Computed values

r²SCAN gives tellurium substituting for antimony in Ga4P3Sb (Amm2, orthorhombic) (1 out of 4) a cell length a of 3.978 angstrom, a lattice parameter b of 7.993 angstrom, a unit cell dimension c of 11.30 angstrom, an average distance from the impurity site to the 4 nearest atoms of 2.657 angstrom and an atomic volume change ΔΩ/Ω_0 of 0.829 %.

r2SCAN+rVV10 predicts that a (110)-oriented surface of CrGeO4 (I4_1md, tetragonal) (d_slab = 4.4 Å) (remark: doubtful: it includes the strain energy of another functional's geometry) has a specific surface energy of 1.51 J m⁻².

HSE06 predicts that a film with its surfaces parallel to the (101) planes of RbIF (ca. 8 Å thick, in the ordered crystal's own setting, outermost Rb sites occupied by K) has a VBM depth below vacuum of 5.36 eV.

rev-vdW-DF2 predicts that rhombohedral Bi2Te3 (R-3m, rhombohedral) (remark: doubtful: the gap is so narrow that the bands may be inverted) has a m_h* (harmonic average over directions) of 0.084 m_0. As measured, Bi2Te3 (R-3m) has a hole mass of 0.21 m_e (300 K).

r²SCAN predicts that Ir4Si5 (P2_1/m, monoclinic) has a D(E) averaged from about 0.4 eV below to about 0.4 eV above E_F of 0.168 states/eV per atom.

HSE06+D3(BJ) predicts that Cu4Sb4SeS3Te4 (Pm, monoclinic) has a theoretical energy gap of 0.83 eV.

revTPSS gives Cd2SPo (I-42d) (remark: doubtful: it includes the strain energy of another functional's geometry) an E_f of -0.33 eV per atom.

vdW-DF predicts that a neutral scandium-on-nickel antisite defect in AuNi2Sc (P4/mmm, tetragonal) (32-atom host supercell) (remark: doubtful) has a D(E) averaged from about 0.4 eV below to about 0.4 eV above E_F of 0.356 states/eV per atom.

HSE06 gives a neutral N vacancy (site 1 of 2) in Nb2CN (P-6m2) (48-atom cell, from the pure elements) (remark: doubtful: it includes the strain energy of another functional's geometry) an energy of formation of 3.69 eV.

HSE06 gives a (110)-oriented surface of SnSiGe2 (Imm2, orthorhombic) (slab thickness 7.8 Å, H-passivated) an EA of 3.00 eV.

HSE06 predicts that vanadium substituting for titanium in Fe2TiZr (P4/mmm, tetragonal) (1 out of 8) has a D(E) averaged from about 0.4 eV below to about 0.4 eV above E_F of 0.214 states/eV per atom.

HSE06 gives chlorine substituting for selenium (site 2 of 4) in Pb7Se4Te3 (Cm, monoclinic) (1 out of 12) (remark: doubtful: it includes the strain energy of another functional's geometry) a substitution energy E_sub of 0.03 eV.

HSE06 predicts that tantalum substituting for titanium in Ga3CrTi4 (I4/mmm, tetragonal) (1 out of 16) has a substitution energy E_sub of 0.88 eV.

HLE17 predicts that a neutral vacancy on the bromine sublattice (site 2 of 2) in SnSrK2Br6 (R3, rhombohedral) (30-atom host supercell) (remark: doubtful: the moment doesn't fit the electron count, so bands are partly filled on this k-mesh) has a M_tot per cell of 1.123 μ_B and a largest atomic spin magnetic moment of 0.371 μ_B.

r²SCAN predicts that the (010) surface of CoCu2Al (C2/m) (8.1 Å film) has a D(E) averaged from about 0.2 eV below to about 0.2 eV above E_F of 0.389 states/eV per atom, a spin polarisation near the Fermi level of -14.70 % and a largest atomic spin magnetic moment of 1.858 μ_B.

SCAN predicts that Cr substituting for Mg in MgCN2 (R-3m) (1 in 16) has a theoretical largest energy gap near the Fermi level of 1.604 eV and a theoretical energy gap between occupied and unoccupied states of 0.401 eV.